Simulation summary

Ag2AuF6Ga in C2/m, no. 12, neutral O_i, 30-atom cell, from the pure elements by SevenNet-l3i5 (machine-learned potential) => formation energy 1.40 eV
Al2B6Sc in P6/mmm, no. 191, neutral Al_B, 54-atom cell, from the pure elements by PET-OMat-S (machine-learned potential) => formation energy 4.07 eV